- SnGeSi4 (space group P-3m1): MS1 formation energy per atom 0.12 eV per atom
- In2AgLiSe4 (space group I-4), -1% (100) biaxial strain: PBE0 calculated band gap 2.44 eV
- HgCd5SSe5 (space group P3m1): DFT (r2SCAN) optical absorption threshold at 10 per micron 2.516 eV, power reflection coefficient at 589 nm 21.56 %, 589 nm refractive index 2.680, optical extinction coefficient at a wavelength of 589 nm 0.353, 193 nm refractive index 2.538, optical extinction coefficient at a wavelength of 193 nm 1.610
- Cd2PbTe3 (space group C2/c): PET-OMAD-S (machine-learned potential) formation energy per atom -0.29 eV per atom
- PbCaK2Br6 (space group Fm-3m): DFT (r2SCAN) mean atomic volume 39.0 Å^3/atom
- NiBaO2 (space group Cmcm), +2.4% (100) biaxial strain: DFT (LDA) CBM effective mass 1.32 m_0
- InTlCs2Cl6 (space group P4/mmm): DFT-PBEsol formation energy per atom -1.43 eV per atom
- Al3In4NAs6 (space group R3m), +3% (0001) biaxial strain: hybrid DFT (HSE06) calculated band gap 0.00 eV